Simulation summary

FeCr₄Nb₅ (#123), (110) face, slab thickness = 8.6 Å by DFT (r2SCAN) -> surface energy per unit area 2.35 J/m^2
C14 Laves phase Ag₂K, (101̄0) face, slab thickness = 9.9 Å by DFT (r2SCAN) -> surface energy per unit area 0.33 J/m^2
Zn₂MgO₃ (#9), (010) face, slab thickness = 9.6 Å by DFT (r2SCAN) -> surface energy per unit area 1.33 J/m^2
ordered Ga₀.₅Al₀.₅Bi (#160), (112̄0) face, slab thickness = 4.5 Å by hybrid DFT (HSE06) (remark: doubtful: it includes the strain energy of another functional's geometry) -> surface energy per unit area 0.33 J/m^2
GaMg₂Ge (#11), (010) face, slab thickness = 7.9 Å by hybrid DFT (HSE06) (remark: doubtful: it includes the strain energy of another functional's geometry) -> surface energy per unit area 0.83 J/m^2
Y6Al2C (Fm-3m), (111) surface, 22.1 Å film by r2SCAN+SOC (remark: doubtful: it includes the strain energy of another functional's geometry) -> surface energy per unit area 1.07 J/m^2
Ba2InO3Br (P4/nmm), (100) surface, 10.6 Å film by DFT (LDA) (remark: doubtful: it includes the strain energy of another functional's geometry) -> surface energy per unit area 0.82 J/m^2
Al₇Ga₅ (#12), (100) face, slab thickness = 19.7 Å by HSE03 (remark: doubtful: it includes the strain energy of another functional's geometry) -> surface energy per unit area 0.66 J/m^2
GaAgAuSc (#216), (110) face, slab thickness = 4.6 Å by DFT (r2SCAN) -> surface energy per unit area 1.06 J/m^2
SnPd₈As₂ (#2), (100) face, slab thickness = 13.4 Å by DFT (r2SCAN) -> surface energy per unit area 1.19 J/m^2
YLaGeSe (#160), (112̄0) face, slab thickness = 8.4 Å by hybrid DFT (HSE06) (remark: doubtful: it includes the strain energy of another functional's geometry) -> surface energy per unit area 1.12 J/m^2
In₈Sr (#139), (100) face, slab thickness = 19.6 Å by PET-OMAD-S (machine-learned potential) (remark: doubtful: the cells may differ in a second way, such as a distortion that only some of them made, so their differences needn't come from the stated change) -> surface energy per unit area 0.46 J/m^2
IrZr (#63), (001) face, slab thickness = 4.3 Å by hybrid DFT (HSE06) (remark: doubtful: it includes the strain energy of another functional's geometry) -> surface energy per unit area 1.98 J/m^2
BaAu3Si (R3m), (11-20) surface, 10.1 Å film by HSE03 (remark: doubtful: it includes the strain energy of another functional's geometry) -> surface energy per unit area 0.73 J/m^2
Ta3TiVC5 (I4mm), (110) surface, 8.7 Å film by r2SCAN+SOC (remark: doubtful: it includes the strain energy of another functional's geometry) -> surface energy per unit area 1.56 J/m^2
WRh4Pt4 (I4/mmm), (001) surface, 7.8 Å film by DFT (r2SCAN) -> surface energy per unit area 2.60 J/m^2